Calculated properties

[a mean-field microkinetic model on r²SCAN+rVV10//rev-vdW-DF2 (worse than guessing on published processes)] thermal ALD of Ti5Si3 on Si/Ti-terminated Ti5Si3(0001) from Ti(C6H6)2, then SiH2I2, doses: 10 Pa for 2 s then 100 Pa for 10 s, with 5 s purges (remark: this model missed its lab check; growth from the precursor alone may be false; the model has no sink for the precursor's carbon, so any that stays limits growth; no growth of Ti5Si3; that may be false, as this functional puts deposition too far uphill; the lack of growth may be false, as a ligand can't leave in the model): net Si atom uptake per ALD cycle at 100 °C = 0.00 atoms/nm², net Ti atom uptake per ALD cycle at 100 °C = 0.00 atoms/nm², net Si atom uptake per ALD cycle at 200 °C = 0.011 atoms/nm², net Ti atom uptake per ALD cycle at 200 °C = 0.011 atoms/nm²
[a mean-field microkinetic model on rev-vdW-DF2 (worse than guessing on published processes)] thermal atomic layer deposition of TiSi2 on the Si-terminated C49-TiSi2(021) surface, indexed with a < c < b, from TiF4, followed by SiH4 and then H2, doses: 10 Pa for 2 s then 100 Pa for 10 s then 100 Pa for 10 s, with 5 s purges (remark: this model missed its lab check; some by-products' volatility is assumed; self-limited growth): net Si atom uptake per ALD cycle at 200 °C = 0.76 atoms/nm², net Ti atom uptake per ALD cycle at 200 °C = 0.38 atoms/nm², net Si atom uptake per ALD cycle at 300 °C = 10 atoms/nm², net Ti atom uptake per ALD cycle at 300 °C = 5.2 atoms/nm²